Within r2SCAN+rVV10 with HSE06 band edges, I41/amd YSi2(001) on R3m MoS2(0001) (remark: this method failed a lab check: a barrier's change between two metals on one substrate) is found to have an electron barrier of 0.35 eV and a hole barrier of 1.06 eV.

I-42d CdGeAs₂(101)/Pnnm FeAs₂(010) was studied in r2SCAN+rVV10, where its work of separation equals 0.71 J/m², its shortest distance across equals 2.59 Å and its interface dipole equals -0.39 eV.

R-3m Pt3Te4(0001) on P63mc InN(10-10) was studied in r2SCAN+rVV10, where its shortest distance across equals 2.23 Å and its interface dipole equals 0.17 eV.

Within r2SCAN+rVV10 with HSE06 band edges, I-42d MgSiAs₂(001) on top of P-4m2 AlInP₂(001) [zincblende (100)], fit 3 (remark: not checked against measurements) is found to have a valence offset (film less substrate) of 0.40 eV and a conduction offset (film less substrate) of -0.03 eV.

Within r2SCAN+rVV10, Fm-3m TbTe(100)/P4₂/mnm SnO₂(100) is found to have a shortest distance across of 2.08 Å and an interface dipole of -2.70 eV.

Within r2SCAN+rVV10 with HSE06 band edges, P2/c GdTaO₄(001) on top of I4/mmm Ba₂ZrO₄(110) (remark: 4f levels left out) is found to have a valence offset (film less substrate) of -0.73 eV and a conduction offset (film less substrate) of 0.26 eV.

Within r2SCAN+rVV10, Fm-3m Al(100)/F-43m TiPtGe(100) is found to have a shortest distance across of 2.43 Å and an interface dipole of 0.03 eV.

Fd-3m La2Hf2O7(110) on P6222 CrSi2(10-10) was studied in r2SCAN+rVV10, where its shortest distance across equals 1.70 Å.

R-3m Ge4As2Te7(0001) on P-1 In4Sn3O12(001) was studied in r2SCAN+rVV10, where its work of separation equals 0.44 J/m², its shortest distance across equals 2.66 Å and its interface dipole equals -0.70 eV.

Within r²SCAN, crystalline HfPb on top of amorphous ZrO₂ (remark: a learned potential made the glass; this method failed its lab check) is found to have an effective work function of 3.500 eV.

Within r2SCAN+rVV10, P6₃/m AcBr₃(11-20)/I4/mmm Ca₄As₂O(001) is found to have a work of separation of 0.24 J/m², a shortest distance across of 2.93 Å and an interface dipole of 0.53 eV.

P6₃/mmc Ti₃Al(20-21)/I-42m Cu₂ZnSiTe₄(103) was studied in r2SCAN+rVV10, where its shortest distance across equals 2.50 Å and its interface dipole equals -0.53 eV.